crystal & symmetry & case & theory & remark & magnetic moment [μB per atom] \\
\hline
Tl$_{2}$LiMnH$_{6}$ & P-3m1 & with the lattice vectors of Cs$_{2}$LiMnH$_{6}$ & LDA & - & 0.2 \\
KSmO$_{2}$ & R-3m & ε_[11-20] = +1.5%, uniaxial & PBEsol & - & 1.2 \\
RbTiBr$_{3}$ & P6$_{3}$/mmc & (11-20) in-plane biaxial strain of -2.4% & OFR2 & doubtful: the k-mesh, or the interpolation on it, may be too coarse & 0.3 \\
Ti2CoAl5 & P4/mmm & at 3 GPa & TASK & doubtful: the run may have ended in a false, metastable or unconverged electronic or spin state & 0.2 \\
Sc$_{3}$RhCo$_{2}$ & I4/mmm & 3 GPa & PBEsol & - & 0.0 \\
FePdSb & P4/nmm & AFM ↑↑↓↓ & HSE06 & - & 0.0 \\
RuI$_{3}$ & P-31m & - & HSE06 & - & 0.2 \\
CsCrSO$_{6}$ & P312 & parallel magnetic moments & PBEsol+U & - & 0.1 \\
ScIrFeB$_{2}$ & I-4m2 & - & PBEsol & - & 0.2 \\
SrCaIrGaO$_{6}$ & Cm & ε_[001] = -1%, uniaxial & r2SCAN & - & 0.2 \\
MnLi$_{4}$Au & Cmmm & - & HSE06 & not the ground state & 0.0 \\
Chevrel-phase NpMo6Se8 & R-3 & - & HSE06 & - & 0.2 \\
Tl$_{4}$MnSnF$_{12}$ & R-3m & - & HSE06 & - & 0.2 \\
Co2AlInO8 & P-1 & - & PBEsol & - & 0.3 \\
Ir3Fe3Cu2 & Cmmm & - & OFR2 & - & 1.2 \\
Cr$_{3}$Co & Pm-3n & - & r2SCAN & - & 0.7 \\